Computed values

Formula	Case	Functional	Remark	Result
Nb_5 on unpassivated Ge(100) p(2×2) (buckled-dimer reconstruction)	lowest-energy non-flat-lying structure	r2SCAN+rVV10	an atom lies within the surface	minimum Nb–Nb distance within the cluster 2.54 Å; d_min to surface Ge 2.59 Å; net Bader charge of the cluster 2.86 e; net spin magnetization of the cluster by Hirshfeld partitioning 0.9 μ_B; energy to detach the cluster from the support with its shape held frozen (positive if bound) 13.81 eV
a 4-atom Nb cluster on Pt(111)	lowest heaped or upright form	r2SCAN+rVV10	the program warned about an electronic state	minimum Nb–Nb distance within the cluster 2.53 Å; d_min to surface Pt 2.52 Å; net Bader charge of the cluster 2.91 e; net spin magnetization of the cluster by Hirshfeld partitioning 1.0 μ_B; energy to detach the cluster from the support with its shape held frozen (positive if bound) 14.69 eV
adsorbed Nb cluster of size n = 5 on Rh(111)	most stable flat-lying geometry	GGA-PBEsol	-	minimum Nb–Nb distance within the cluster 2.84 Å; d_min to surface Rh 2.31 Å; net Bader charge of the cluster 3.20 e; net spin magnetization of the cluster by Hirshfeld partitioning 0.0 μ_B; energy to detach the cluster from the support with its shape held frozen (positive if bound) 23.17 eV
4-atom niobium nucleus on the clean AlN(10-10) surface	lowest-energy non-flat-lying structure	r2SCAN+rVV10	-	minimum Nb–Nb distance within the cluster 2.32 Å; d_min to surface N 2.07 Å; net spin magnetization of the cluster by Hirshfeld partitioning 1.6 μ_B; energy to detach the cluster from the support with its shape held frozen (positive if bound) 7.56 eV
6-atom niobium nucleus on the clean ZrN(100) surface	most stable flat-lying geometry	r2SCAN+rVV10	-	minimum Nb–Nb distance within the cluster 2.45 Å; d_min to surface N 2.09 Å; net Bader charge of the cluster 0.21 e; net spin magnetization of the cluster by Hirshfeld partitioning 2.8 μ_B; energy to detach the cluster from the support with its shape held frozen (positive if bound) 18.11 eV
Nb_5 cluster on α-cristobalite SiO2(101) with 4.9 single silanols per nm²	lowest-energy non-flat-lying structure	r2SCAN+rVV10	may include a change of the surface itself	minimum Nb–Nb distance within the cluster 2.45 Å; d_min to surface O 2.20 Å; net Bader charge of the cluster 1.14 e; net spin magnetization of the cluster by Hirshfeld partitioning 0.8 μ_B; energy to detach the cluster from the support with its shape held frozen (positive if bound) 3.03 eV